DFT results

Q: What does PET-OMat-S (machine-learned potential) give for Ga4Al4P3As5 in Pm (+1.6% uniaxial strain along [010], other dimensions held)?
A: The E_strain is 2.219 meV per atom and the stress along the uniaxial loading direction (positive for tension) is 1.946 GPa.

Q: What does r2SCAN+D3(BJ) give for Bi8Te9 in R-3m (+1% biaxial strain in the (0001) plane)?
A: The E_strain is 1.424 meV per atom and the average in-plane normal stress (+ tensile, − compressive) is 0.651 GPa.

Task: estimate the PET-OMAD-S (machine-learned potential) result for HfTi3N4 in Cmmm (+2% biaxial strain in the (001) plane, other dimensions held).
Answer: E_strain 14.34 meV per atom and average in-plane normal stress (+ tensile, − compressive) 11.32 GPa

Task: estimate the r²SCAN result for a two-dimensional crystal of HfSiTe (+1% biaxial strain in its plane).
Answer: E_strain 2.703 meV per atom and average in-plane stress σ_2D (+ tensile, − compressive) 2.074 N/m

Q: What does PET-OMat-S (machine-learned potential) give for a two-dimensional crystal of ZrSnSe4 (+1% uniaxial strain in its plane, at right angles to a shortest lattice vector)?
A: The E_strain is 0.588 meV per atom and the in-plane uniaxial stress (+ tensile, − compressive) is 0.443 N/m.

Q: What does revPBE give for Pb3SnS2Se2 in Pmmm (-3% uniaxial strain along [100])?
A: The E_strain is 4.761 meV per atom and the stress along the uniaxial loading direction (positive for tension) is -1.748 GPa.

Q: What does r²SCAN give for Pb2ZrHfO6 in Pmm2 (+1% biaxial strain in the (001) plane)?
A: The E_strain is 2.127 meV per atom and the average in-plane normal stress (+ tensile, − compressive) is 2.569 GPa.

Task: estimate the GGA-PBE result for diopside (CaMgSi2O6) in C2/c (+1.5% uniaxial strain along [010], other dimensions held).
Answer: E_strain 1.196 meV per atom and stress along the uniaxial loading direction (positive for tension) 2.306 GPa

Q: What does PBEsol+D3(BJ) give for zincblende SnC in F-43m (+1.6% uniaxial strain along [110])?
A: The E_strain is 2.632 meV per atom and the stress along the uniaxial loading direction (positive for tension) is 3.576 GPa.

Task: estimate the PET-OMat-S (machine-learned potential) result for LuYO3 in P3m1 (+2% biaxial strain in the (0001) plane, other dimensions held).
Answer: E_strain 12.43 meV per atom and average in-plane normal stress (+ tensile, − compressive) 7.234 GPa

Q: What does rev-vdW-DF2 give for SrZrO3 in Pnma (+1.5% uniaxial strain along [010], other dimensions held)?
A: The E_strain is 2.649 meV per atom and the stress along the uniaxial loading direction (positive for tension) is 4.011 GPa.

Q: What does GGA-PBEsol give for Ca2NCl in R-3m (-2% uniaxial strain along [0001])?
A: The E_strain is 2.368 meV per atom and the stress along the uniaxial loading direction (positive for tension) is -2.050 GPa.